Computed values

## Ge2Sn2Se3Te in P4mm
r²SCAN results
ρ: 5.828 g/cm^3
mean nearest-neighbour distance: 2.730 Å
lattice parameter along the a axis: 4.196 Å
unit-cell edge length c: 12.09 Å
mean distance d_avg of the 6 nearest atoms from the Ge site: 2.976 Å

## iridium monosilicide in Pm-3m
r²SCAN results
ρ: 13.75 g/cm^3
mean nearest-neighbour distance: 2.585 Å
lattice parameter along the a axis: 2.985 Å
mean distance d_avg of the 8 nearest atoms from the Ir site: 2.585 Å
observed: IrSi (Pnma): density = 13.1 g/cm³